{"formula": "reaction IF2(g) + e⁻ → IF⁺(g) + F⁻(g) + e⁻", "xc": "r²SCAN-D4//ωB97X-D3(BJ)", "remark": "not checked against measurements", "E_th (thermochemical, 0 K) [eV]": 9.44}
{"formula": "the gas-phase dissociative electron attachment e⁻ + BCl2(OtBu) → BCl2⁻ + OtBu", "xc": "ωB97M-V//ωB97X-D3(BJ)", "remark": "not checked against measurements", "E_th (thermochemical, 0 K) [eV]": 4.46}
{"formula": "zinc-blende Ge0.5Si0.5", "case": "Bi(Si), ordered model, charge +1, no free-carrier scattering, 1e20 defects/cm³", "xc": "r²SCAN + T-matrix and Boltzmann transport", "remark": "this method missed its lab check on dopants that give free carriers; the real, disordered material conducts heat much less well", "κ_lat at 300 K with the defects modeled as pure mass disorder [W/(m·K)]": 39.7, "lattice thermal conductivity at 300 K with defect scattering from force-constant changes only [W/(m·K)]": 85.2}
{"formula": "a-AlN", "case": "one Ne atom, at one cell's bottleneck, in a ring of 4 Al and 4 N atoms, centred 1.85 Å from the nearest atom of the undisturbed glass, closest contact Ne to Al 1.99 Å", "xc": "rev-vdW-DF2 on r²SCAN+rVV10 geometries", "remark": "not checked against measurements; a learned potential made the glass; bonds of the glass change; counted from a lower form of the glass", "energy barrier for diffusion along the easiest path through the glass (highest point minus lowest-energy site) [eV]": 2.83}
{"formula": "aqueous half-reaction [Cu(OH)2(H2O)3] + H⁺ + e⁻ ⇌ [Cu(OH)(H2O)] + 3 H2O", "xc": "LC-ωPBE-D3(BJ)/SMD//B3LYP-D4 with no outer waters", "remark": "the same calculation in ωB97M-V/SMD missed its lab check; the method's mean absolute error on like measurements is 0.44 V", "standard reduction potential E° versus the standard hydrogen electrode [V]": 1.25}
{"formula": "amorphous InGaZnO4", "case": "O atom (bonded to 3 In; 3.10 Å from the defect) at an O vacancy holding one H (charge -1; as H on metal; the missing O was bonded to 3 In and 1 Zn; nearest metals In at 2.1 Å, Zn at 2.3 Å, In at 2.5 Å, In at 2.8 Å and Ga at 3.0 Å)", "xc": "DFT (r2SCAN)", "remark": "not checked against measurements; a learned potential made the glass; it may ionize in a larger cell; metals trap two of the electrons, and in HSE06 such forms are almost never as stable as charge +1; includes a lasting rearrangement of the glass; without the cell's charged background, about 0.2 eV higher per unit of positive charge; with the core hole its sign may differ", "initial-state O 1s core-level shift (CLS) from the mean O binding energy in the defect-free film [eV]": -0.40, "initial-state oxygen 1s core-electron binding energy minus that of the same atom without the defect [eV]": -0.29}
{"formula": "amorphous oxide with a metal composition of In:Ga:Zn = 10:1:1", "case": "O atom (bonded to 3 In; 3.03 Å from the defect) at an O vacancy holding one H (charge -1; as H on metal; the missing O was bonded to 3 In and 1 Zn; nearest metals In at 1.7 Å, In at 2.0 Å, In at 2.3 Å, In at 3.5 Å and In at 3.9 Å)", "xc": "HSE06 on r²SCAN geometries", "remark": "such values missed their lab check; a learned potential made the glass; it may ionize in a larger cell; metals trap two of the electrons, and in HSE06 such forms are almost never as stable as charge +1", "¹⁷O NMR quadrupolar coupling parameter C_Q [MHz]": 2.97}
{"formula": "short-circuited Ti(0001)/ZrO2(111)/Ti(0001) capacitor with a polar Pca2_1 film", "case": "6 cation planes thick, hcp Ti strained to fit the film, single domain, polarization counted from cubic fluorite", "xc": "spin-polarized r²SCAN+rVV10 on geometries relaxed without spin", "remark": "the same calculation in HSE06 missed its lab check; the electrode is strained by up to 7.4%; an electrode reconstructed; an interface reacted", "electron barrier Φ_e at the interface with negative bound polarization charge [eV]": 0.88, "conduction-band offset from the electrode Fermi level (P toward the interface) [eV]": 0.99, "hole barrier Φ_h at the interface with negative bound polarization charge [eV]": 3.49, "depth of the valence-band maximum below the electrode Fermi level (P toward the interface) [eV]": 3.38}